Ba8Sb5H (I-4, No. 82) / r2SCAN+rVV10 / Ba–Sb nearest-neighbor distance 3.41 Å / Ba–H nearest-neighbor distance 3.44 Å